Simulation summary

compound & space group & functional & cell volume per atom [A^3/atom] \\
\hline
TlLaO3 & P6_3cm, No. 185 & r²SCAN & 16.6 \\
NdMo6Sb2Te6 & R-3, No. 148 & r²SCAN & 25.0 \\